Crystal & System & Method & Remark & Minimum Hf-O distance between adsorbate Hf and surface O [Å] & Largest-magnitude change in Hf-N bond length on adsorption (signed) [Å] & Largest-magnitude change in C-H bond length on adsorption (signed) [Å] & Largest-magnitude change in C-N bond length on adsorption (signed) [Å] \\
\hline
Hf(NEtMe)4 adsorbed on bare α-MoO3(010) & molecularly adsorbed at 0.77 per nm² & r2SCAN+rVV10 & the gap nearly closes, so it's sensitive to the cell and method & 2.25 & 0.114 & -0.014 & 0.012 \\